r2SCAN shifted to the HSE06 gap run on Na₅PS₄F₂ (#38) finished: refractive index n (λ → ∞) = 1.82, electronic part of the relative permittivity (εel) = 3.30, real refractive index (589 nm) = 1.87, long-wavelength refractive-index anisotropy = 0.011, 589 nm birefringence = 0.014, νd = 24
r2SCAN run on Na₃CeRh₂Se₆ (#12) finished: magnetization = 0.043 T, degree of spin polarisation at the Fermi energy = 83 %
r2SCAN+U run on MgNi(TeO₃)₂ (#15) finished: computed band gap = 2.91 eV
r2SCAN run on Sc₅Ni₂PtIn₂ (#127) finished: average QTAIM charge of Sc = 1.47 e, average QTAIM charge of Ni = -1.66 e, average QTAIM charge of Pt = -2.33 e, average QTAIM charge of In = -0.84 e